1. CoPt (P4/nmm), on the lattice of RuPt: GGA-PBEsol density of states within about 0.2 eV of the Fermi level 1.075 states/eV per atom, mean Fermi velocity 3.649 10⁵ m/s, spin polarisation near the Fermi level -58.69 %, largest spin moment on one atom 1.940 μB; vs experiment: unstrained CoPt (CuAuI type, P4/mmm): ordered moment 1.6 μB (for Co, ordered)
2. Ca2Mg2Au4AlGa (C222), -3% biaxial strain in the (010) plane: SCAN (remark: doubtful) density of states within about 0.2 eV of the Fermi level 0.403 states/eV per atom
3. NaO3 (P2_1), -0.5% uniaxial strain along [001]: LDA density of states within about 0.2 eV of the Fermi level 1.135 states/eV per atom
4. Sr2Ir3Cu (R-3m): GGA-PBEsol density of states within about 0.2 eV of the Fermi level 1.009 states/eV per atom, shear modulus (Hill average) 45.63 GPa, Young's modulus (Hill average) 123.3 GPa, elastic constant C11 220.3 GPa, elastic constant C12 151.2 GPa, elastic constant C13 79.52 GPa